First-principles data

Within RPBE//r²SCAN+rVV10, the etch step H2O2(g) → H2O (near the surface, with no covalent bond to it) + O (on the site's own Si and its neighbour Si), with the surface's Si-Si parted (the first reaction of H2O2 near the Si-Si back bond of (*Si)(*SiH)SiF2; once the site has reacted with 1 HF) on H/Si(110) at a coverage of one H on every top-layer Si atom (1.25 nm² supercell) (remark: not checked against measurements) is found to have an energy change on adsorption of the intact reactant (negative if bound) of 0.01 eV and a ΔE (separated reactants → product) of -4.65 eV.